Calculated properties

Within vdW-DF-cx, Ba2SrZr3O9 in P4mm (on the lattice of Ba2SrTi3O9) is found to have a direction-averaged hole mass m$_h$ (harmonic mean) of 1.450 m0. Within PBE, Sr$_2$HfTiO$_6$ in P4/mmm (at 4 GPa) (remark: doubtful) is found to have a direction-averaged hole mass m$_h$ (harmonic mean) of 1.200 m0. YScGaN$_3$ in P3m1 was studied in PBE, where its direction-averaged hole mass m$_h$ (harmonic mean) equals 0.627 m0. Within mBJ, Mg$_2$Cd$_3$SeTe$_4$ in R3m is found to have a direction-averaged hole mass m$_h$ (harmonic mean) of 0.456 m0. Within PBE, InGaO$_3$ in R-3 (-1.6% uniaxial strain along [1-100]) (remark: doubtful) is found to have a direction-averaged hole mass m$_h$ (harmonic mean) of 1.551 m0 and a uniaxial stress (tension positive) of -3.378 GPa. ScAlO3 in R3 (-1% biaxial strain in the (0001) plane) was studied in PBEsol (remark: doubtful), where its direction-averaged hole mass m$_h$ (harmonic mean) equals 3.471 m0. cubic Rb2SiF6 in Fm-3m (+1% uniaxial strain along [001]) was studied in PBE (remark: doubtful), where its direction-averaged hole mass m$_h$ (harmonic mean) equals 7.888 m0. Hf$_3$ZrO$_8$ in Pmm2 (on the lattice of Hf3TiO8) was studied in SCAN, where its direction-averaged hole mass m$_h$ (harmonic mean) equals 1.231 m0.